First-principles data

Within r²SCAN+rVV10, the etch step (*Ge)GeHF2 → *GeF + GeHF(g) (GeHF leaving) on hydrogen-terminated germanium (111) with one Ge-H bond per top-layer atom (1.25 nm² cell) (remark: this method missed its lab check on desorption) is found to have a rxn energy (to sep. products) of 2.01 eV. the reaction Ir(CH2CHCH2)(CO)3* → Ir(CH2CHCH2)(CO)2* + CO* on Ir(100) was studied in r²SCAN+rVV10//rev-vdW-DF2 (remark: this method puts whole depositions too far uphill), where its reaction energy for separately adsorbed reactants and products equals -0.45 eV. Within r²SCAN+rVV10//rev-vdW-DF2, dissociation of adsorbed SiClI2 into SiI2* and Cl* on Si-terminated Mo5Si3(110) (remark: not checked against measurements) is found to have a reaction energy for separately adsorbed reactants and products of -0.90 eV. Within rev-vdW-DF2 on r²SCAN+rVV10 geometries, the reaction Al-O + HCl → Al-Cl + H-O of one molecule with one Al-O bond in amorphous Al3O3N network (at one 1.72 Å bond picked as typical, with the attacked Al bonded to 3 O and 1 N, and the leaving O to 3 Al at angles of 109° and 144° to the bond) (remark: the same calculation in r2SCAN+rVV10 missed its lab check on reaction energies; a learned potential made the glass; other bonds change too; the search is unsure in glasses with a metal; the molecule falls apart with no barrier; the attacked bond doesn't fully break) is found to have a reaction energy ΔE referenced to the isolated molecule and the bare glass, negative if favorable of 2.82 eV. the reaction Mo(cyclo[CCHCHCHCH])(Cp)* → Mo(Cp)* + cyclo[CCHCHCHCH]* on Mo/N-terminated β-Mo2N(001) was studied in rev-vdW-DF2 (remark: this method puts whole depositions too far uphill; an adsorbate's ring lies on the surface, and has nearly left its metal), where its reaction energy for separately adsorbed reactants and products equals 0.40 eV. Within r²SCAN+rVV10, the etch step *SnF + *O + HF(g) + H2O(g) → *SnF-F + *O-H + H2O(g), where F is shared with Sn and Sn (HF splitting its H-F bond over SnF and O, with H2O as the proton's relay) on fluorine-terminated (110) face of rutile SnO2 with 4.7 bridging and 4.7 singly coordinated F per nm² (1.29 nm² cell) (remark: not checked against measurements; other bonds change too; sensitive to the slab's thickness) is found to have a ΔE (separated reactants → separated products, best site) of 0.98 eV. the elementary step Al(CH3)3Cl* → Al(CH3)3* + Cl* on the Al/Cu-terminated η2-CuAl(001) surface, with cell axes ordered b < c < a was studied in rev-vdW-DF2 (remark: this method puts whole depositions too far uphill), where its reaction energy for separately adsorbed reactants and products equals -0.26 eV. The etch step (*N)2(*NH)SiCl + HF(g) + H2O(g) → (*N)2SiClF···*NH2 + H2O(g) (HF adding across the Si-N back bond (to *NH), with H2O as the proton's relay) on β-Si3N4(0001) (NH2: 6.0 nm⁻², NH: 6.0 nm⁻²) (1.50 nm² cell) was studied in rev-vdW-DF2//r²SCAN+rVV10 (remark: not checked against measurements; other bonds change too), where its E(separated products) − E(separated reactants) equals -0.96 eV. Within RPBE//r²SCAN+rVV10, the ligand transfer F* + GaCl3 → Cl* + GaFCl2, which hands Cl to a top Ga atom (originally bonded to 3 F and 2 O) on fluorinated β-Ga2O3(010) with 11.6×10¹⁴ F/cm² (1.37 nm² cell) (remark: not checked against measurements; the ligand ends on another atom; the surface is metastable, as it has a lower form) is found to have a ΔE_rxn from the most strongly bound state found to the separated products of 0.62 eV. the reaction of Rh(acac)2* with H* to form Rh(acac)* and Hacac* on the Rh(100) surface (Hacac: acetylacetone (enol), acac: acetylacetonate) was studied in RPBE//rev-vdW-DF2 (remark: this method puts whole depositions too far uphill), where its reaction energy for separately adsorbed reactants and products equals -0.42 eV. Within rev-vdW-DF2, the surface reaction HCOOH* → COOH* + H* over Mo(321) in the presence of 1.8 adsorbed acac groups per nm² (1.67 nm² cell, acac: acetylacetonate) (remark: not checked against measurements; the layer has a lower arrangement that the search missed) is found to have a reaction energy for separately adsorbed reactants and products of -0.84 eV. Within optB88-vdW//rev-vdW-DF2, the reaction Ta(NH3)Cp(CO)3* → Ta(NH3)Cp(CO)2* + CO* on N-terminated ε-TaN(10-11) (remark: this method puts whole depositions too far uphill; a bond is so stretched that an adsorbate may be little more than its pieces; a pose with a barely broken bond is lower) is found to have a reaction energy for separately adsorbed reactants and products of -1.14 eV. the reaction SiCl2I* → SiClI* + Cl* on Mo/Si-terminated tetragonal MoSi2(110) was studied in RPBE//rev-vdW-DF2 (remark: not checked against measurements), where its reaction energy for separately adsorbed reactants and products equals -0.13 eV. Within RPBE//rev-vdW-DF2, the reaction CH3NHCH2CH2N(CH3)CH3* → CH3N(CH3)CH2CH2NCH3* + H* on Al-terminated Ni2Al3(10-11) (remark: not checked against measurements) is found to have a reaction energy for separately adsorbed reactants and products of -0.70 eV. SiH3CH3(ad) → SiH2CH3(ad) + H(ad) on Ni/Si-terminated NiSi(111) precovered with PF3 at 2.6 × 10¹⁴ cm⁻² (1.16 nm² cell) was studied in RPBE//rev-vdW-DF2 (remark: not checked against measurements; the layer rearranges into a higher form than its reference, and a lower one may exist), where its reaction energy for separately adsorbed reactants and products equals -0.98 eV. the reaction Hf(cyclo[CCHCHCHCH])(NH)* → Hf(cyclo[CCHCHCHCH])* + NH* on Hf/N-terminated HfN(100) was studied in rev-vdW-DF2 (remark: this method puts whole depositions too far uphill), where its reaction energy for separately adsorbed reactants and products equals 2.08 eV. the reaction CuI* + H* → Cu* + HI* on Al-terminated θ-CuAl2(001) precovered with 19.2 H per nm² (1.46 nm² cell) was studied in optB88-vdW//rev-vdW-DF2 (remark: this method puts whole depositions too far uphill; the surface itself rearranges), where its reaction energy for separately adsorbed reactants and products equals 1.48 eV. The reaction GeH3SiH3(g) → GeH2SiH3* + H* (dissociative adsorption) at facing atoms of two dimer rows (bare Si and bare Si) on Si (001) 2x1 (clean surface) (2.36 nm² cell) was studied in rev-vdW-DF2//r²SCAN+rVV10 (remark: not checked against measurements; a state with two lone dangling bonds may have a lower, spin-polarized form), where its reaction energy ΔE (separated reactants → product) equals -2.07 eV. The reaction Si-C + HBr → Si-Br + H-C of one molecule with one Si-C bond in amorphous silicon oxycarbide with 9% C and no H (modelled as Si42C10O64) (at one 1.85 Å bond picked as typical, with the attacked Si bonded to 3 O and 1 C, and the leaving C to 4 Si at angles of 106°, 114° and 122° to the bond) was studied in r²SCAN+rVV10 (remark: this method missed its lab check on reaction energies; the glass is a bond-switching model), where its reaction energy ΔE referenced to the isolated molecule and the bare glass, negative if favorable equals -0.13 eV. Within RPBE//rev-vdW-DF2, the conversion of adsorbed H2O to adsorbed OH plus adsorbed hydrogen on Ru(0001) covered beforehand by 0.6 p-cymene per nm² (1.59 nm² cell, cymene: p-cymene) (remark: not checked against measurements) is found to have a reaction energy for separately adsorbed reactants and products of -0.26 eV. Within rev-vdW-DF2, the reaction OH* → H* + O* on Al/Ru-terminated RuAl(110) (remark: not checked against measurements) is found to have a reaction energy for separately adsorbed reactants and products of -0.62 eV. Within RPBE//rev-vdW-DF2, TaBr(ads) → Ta(ads) + Br(ads) on Al3Ta(110) (Al termination) with 17.9 Ta nm⁻² preadsorbed (1.4 nm² cell) (remark: this method puts whole depositions too far uphill) is found to have a reaction energy for separately adsorbed reactants and products of -0.27 eV. Within RPBE//r²SCAN+rVV10, the reaction O-AlMe(OiPr)* + OH → O-Al(OH)(OiPr)* + Me (ligand's substitution by a radical; following O-H* + AlMe2(OiPr) → O-AlMe(OiPr)* + CH4; the grafted Al is bonded to one O and one OH of the surface) on hydroxylated alpha-Al2O3 (0001) surface with 15.3 bridging OH groups per square nanometre (1.37 nm² cell) (remark: not checked against measurements) is found to have an energy of reaction between isolated reactants and isolated products of -2.01 eV, an energy of the adsorbed products relative to the separated reactants, before desorption of -2.00 eV and an E_des of the gaseous product of -0.02 eV. The ligand transfer O* + PF5 → O-PF4* + F*, which hands F to a top Si atom (originally bonded to 4 O) on amorphous SiO2 with 1.4 free OH per nm² (1.45 nm² cell) was studied in RPBE//r²SCAN+rVV10 (remark: not checked against measurements; one patch of a glass that a learned potential made; other bonds change too; the site is in a strained three-membered ring; the surface is metastable, as it has a lower form), where its reaction energy relative to the separated reactants equals -0.91 eV. Within RPBE//rev-vdW-DF2, the reaction ScBr3* + Si* → ScBr2* + SiBr* on Sc/Si-terminated ScSi(010) (axes c < a < b) (remark: this method puts whole depositions too far uphill; an adsorbate has partly split) is found to have a reaction energy for separately adsorbed reactants and products of 1.62 eV. Within PBE0-D3(BJ) on r²SCAN+rVV10 geometries, the reaction Si-C + HBr → Si-Br + H-C of one molecule with one Si-C bond in organosilicate glass (SiCOH) with CH2 as a quarter of its bridges (modelled as Si32C16O48H32) (at one 1.84 Å bond picked as typical, with the attacked Si bonded to 3 O and 1 C, and the leaving C to 2 H and 2 Si at angles of 110°, 110° and 110° to the bond) (remark: the same calculation in r2SCAN+rVV10 missed its lab check on reaction energies; the glass is a bond-switching model) is found to have a reaction energy ΔE referenced to the isolated molecule and the bare glass, negative if favorable of 0.39 eV. Within r²SCAN+rVV10//rev-vdW-DF2, Si2H6* → SiH3SiH2* + H* on the Ni-terminated δ-Ni2Si(100) surface (b < a < c setting) with 5.7 Cl/nm² preadsorbed (1.05 nm² cell) (remark: not checked against measurements; the layer rearranges into a higher form than its reference, and a lower one may exist; it may split as it lands; an adsorbate has partly split) is found to have a reaction energy for separately adsorbed reactants and products of -0.74 eV. Within RPBE//rev-vdW-DF2, the reaction Ni(Me-amd)* → Ni* + Me-amd* on Al-terminated NiAl(100) (Me-amd: N,N'-dimethylacetamidinate) (remark: this method puts whole depositions too far uphill) is found to have a reaction energy for separately adsorbed reactants and products of -0.36 eV. the reaction H2* → 2 H* on Si-terminated CoSi2(111) precovered with 10.8 H per nm² (1.12 nm² cell) was studied in rev-vdW-DF2 (remark: not checked against measurements), where its reaction energy for separately adsorbed reactants and products equals -0.51 eV. Within PBE0-D3(BJ) on r²SCAN+rVV10 geometries, the reaction Si-O + CH3OH → Si-OCH3 + H-O of one molecule with one Si-O bond in P-doped silica glass (PSG, atomic P/Si = 1/8, Si32P4O74 supercell) (at one 1.61 Å bond picked as typical, with the attacked Si bonded to 4 O, and the leaving O to 2 Si at an angle of 132° to the bond) (remark: the same calculation in r2SCAN+rVV10 missed its lab check on reaction energies; the glass is a bond-switching model) is found to have a reaction energy ΔE referenced to the isolated molecule and the bare glass, negative if favorable of 0.79 eV. Within optB88-vdW//rev-vdW-DF2, the reaction SiH3CH3* → SiH2CH3* + H* on Co/Si-terminated CoSi(100) precovered with 13.7 Si per nm² (1.17 nm² cell) (remark: not checked against measurements) is found to have a reaction energy for separately adsorbed reactants and products of -1.02 eV. Within r²SCAN on r²SCAN+rVV10 geometries, the reaction Si-O + H2 → Si-H + H-O of one molecule with one Si-O bond in amorphous Si40O70 cell representing SiOₓ at x = 1.75 (at one 1.63 Å bond picked as typical, with the attacked Si bonded to 3 O and 1 Si, and the leaving O to 2 Si at an angle of 144° to the bond) (remark: the same calculation in r2SCAN+rVV10 missed its lab check on reaction energies; the glass is a bond-switching model) is found to have a reaction energy ΔE referenced to the isolated molecule and the bare glass, negative if favorable of 1.71 eV.